When a surface O atom (bonded to 3 Al; 1.3 Å below the adsorbate-free surface's top heavy atom) beside intact adsorbed pyridine on bare amorphous Al2O3 (coverage 0.90 per nm²) is calculated with r2SCAN+rVV10 (remark: one small patch, and a learned potential made the glass; a bond of the surface opens), the shortest O-Al bond distance is 1.72 Å and the maximum O–Al bond length is 2.03 Å.